Computed values

the gas-phase ion-pair formation e⁻ + MoCl4(OEt) → MoCl4⁻ + OEt⁺ (rearranged) + e⁻ | r²SCAN-D4//ωB97X-D3(BJ) (remark: not checked against measurements) | 0 K thermochemical threshold energy 6.25 eV
gas-phase dissociative electron attachment e⁻ + VO(OiPr)2 → V(OiPr)2⁻ + O | B2GP-PLYP-D3(BJ)//ωB97X-D3(BJ) (remark: not checked against measurements; spin-contaminated) | 0 K thermochemical threshold energy 6.24 eV